Calculated properties

HSE06 run on Cs4Ba2Cl4IBr3 in Amm2 finished: volume = 47.9 Å³/atom
r2SCAN run on Pd2In in C2/m, neutral V_Pd (next to 6 In and 6 Pd), calculated in a cell of 36 atoms finished: density of states within about 0.4 eV of the Fermi level = 0.327 states/eV per atom
r2SCAN+SOC run on Ba4AgIn in P4/mmm, Cu substituting for Ag, 1 in 4 finished: density of states within about 0.4 eV of the Fermi level = 1.001 states/eV per atom
r2SCAN run on SmCd2, (10-10) film, about 9 Å thick, with In for the outermost Cd finished: magnetic moment = 2.16 μB/atom
TM run on SrCa2Pd2 in P4/mbm, (100) surface, 3.9 Å film (remark: doubtful) finished: density of states within about 0.2 eV of the Fermi level = 0.408 states/eV per atom
SevenNet-l3i5 (machine-learned potential) run on Ti3Mo5 in C2/m (remark: without LO-TO splitting) finished: highest zone-center phonon = 230 cm-1
N12 run on InGaNAs in Pmc21, (110) surface, 13.2 Å slab finished: calculated band gap = 0.44 eV
r2SCAN+rVV10 run on GeAs2Te4 in R-3m, Mn_Te (3-fold site), 1/16 substitution finished: lattice constant a = 4.081 Å, lattice constant c = 38.94 Å, mean distance from the doped site to its 3 nearest neighbours = 2.754 Å, change in volume per atom = -3.950 %
PET-OMat-S (machine-learned potential) run on Mg5Zn in P4/mmm, (110) surface, 4.5 Å slab finished: surface energy = 0.65 J/m2
PBEsol run on orthorhombic LaYO3 in Pnma, (001) surface, 5.8 Å film finished: ionization potential = 5.25 eV
HSE06 run on Fe6Pd8CoNi in Cmmm finished: magnetic moment = 1.60 μB/atom
HISS run on Mg2Pd5P2 in P4/mmm finished: density of states within about 0.4 eV of the Fermi level = 0.174 states/eV per atom